DFT results

LDA gives ordered In0.25Ga0.75As0.25Sb0.75 (space group Cm, No. 8) a mean atomic volume of 23 Å³/atom.
PET-OMAD-S+D3(BJ) (machine-learned potential) gives ordered Cs0.5K0.5CaP (space group P4mm, No. 99) an elastic tensor component C44 of 4.80 GPa and a VRH Poisson's ratio of 0.332.
HSE06 gives Na4OBrI (space group I4mm, No. 107) a formation energy of -1.5 eV atom⁻¹.
MS2 gives MgAl2GeN4 (space group I-42m) (remark: doubtful: it includes the strain energy of another functional's geometry) a formation energy of -1.0 eV atom⁻¹.
HISS predicts that TiO2 (titanium dioxide) (space group Pna21, No. 33) (under uniaxial strain of -1% in the [010] direction) has a theoretical Eg (direct) of 5.760 eV. Experiment gives unstrained TiO2 (anatase, I41/amd) a smallest direct gap of 3.5 eV.
LDA predicts that ordered In0.75Al0.25Sb0.25P0.75 (space group Pmm2, No. 25) has a formation energy of -0.2 eV atom⁻¹.
PBEsol gives ordered Ba0.5Sr1.5CoPdN (space group Fmmm, No. 69) a density of states within about 0.2 eV of the Fermi energy of 0.430 states/eV per atom.
r2SCAN predicts that BeZn3Se2Te2 (space group Pmm2, No. 25) has a mean atomic volume of 24 Å³/atom.
PBEsol predicts that Cd3Hg3Se2TeS3 (space group Cm) has a S-wave velocity of the polycrystalline material of 1.495 km/s and a ΘD (elastic) of 166.1 K.
HISS+SOC predicts that Au2ZnGeTe4 (space group I-4, No. 82) (fixed Ag2ZnGeTe4 cell) (remark: doubtful: the gap is so narrow that the bands may be crossed or inverted) has a theoretical Eg (direct) of 0.023 eV.
r2SCAN+rVV10 predicts that BiSbSeTe2 (space group P2/m, No. 10) (under uniaxial strain of -0.75% in the [010] direction) has a strain energy Es of 0.345 meV atom⁻¹ and a σ_uniaxial (tensile > 0) of -0.466 GPa.
r2SCAN+SOC predicts that OsB2 (osmium diboride) (space group P63/mmc, No. 194) has a formation energy of -0.2 eV atom⁻¹.